Within DFT (PBEsol), Ni$_4$SiHf$_3$ [Pm, monoclinic] is found to have an average first-shell bond length around the Hf site of 2.662 Å.
Within DFT (PBEsol), HfSi$_3$C$_2$Ge$_2$ [Cm, monoclinic] is found to have an average first-shell bond length around the Hf site of 2.378 Å.